First-principles data

Q: What does r2SCAN meta-GGA give for substitutional C on the Ga site in gallium arsenide (charge-neutral, 1 unpaired spin)?
A: The nearest-neighbor C–As distance is 2.14 Å, the C–As stretching force constant for the nearest As atom is 3.4 eV/Å², the d(C–As) for the 2nd–4th nearest As atoms is 2.17 Å and the k_stretch(C–As) for the 2nd–4th closest As atoms to C is 2.1 eV/Å².